crystal & case & method & remark & electronic reaction energy [eV] & reaction free energy with each gas at 1 bar (200 °C) [eV] & reaction free energy with each gas at 1 bar (300 °C) [eV] & reaction free energy with each gas at 1 bar (400 °C) [eV] \\
\hline
the reaction Ru(tmm)(CO)3(g) + 4 H2O(g) → Ru(s) + 7 CO(g) + 7 H2(g) & tmm: trimethylenemethane & RPBE//rev-vdW-DF2 & this method missed its lab check, putting depositions too far uphill & 8.23 & 0.83 & -0.37 & -1.58 \\
reaction 1/2 [Cu(Me-amd)]2(g) + 1/2 CH3CH2OH(g) → Cu(s) + HMe-amd(g) + 1/2 CH3CHO(g) & HMe-amd: N,N'-dimethylacetamidine, Me-amd: N,N'-dimethylacetamidinate & rev-vdW-DF2 & this method missed its lab check, putting depositions too far uphill & -0.25 & -0.77 & -0.87 & -0.97 \\